Ru (elemental ruthenium) [P6_3/mmc, no. 194], Os_Ru at an edge ⟨a⟩ dislocation with a prismatic glide plane, 1/3⟨11-20⟩(1-100) slip system, line direction ξ = [0001], 1 defect per 8.5 Å of line length
functional: GGA-PBEsol
remark: the same calculation in r2SCAN missed its lab check in other metals
defect–dislocation binding energy, positive for attraction: 0.05 eV

two-atom system of uncharged Ni and Ba in free space, lowest state identified, spin-unrestricted SCF
functional: scalar-relativistic r2SCAN
net number of unpaired electrons at 0.3 Å: 0.00
net number of unpaired electrons at 0.35 Å: 0.00
net number of unpaired electrons at 0.4 Å: 0.00
net number of unpaired electrons at 0.45 Å: 4
net number of unpaired electrons at 0.5 Å: 4
net number of unpaired electrons at 0.7 Å: 2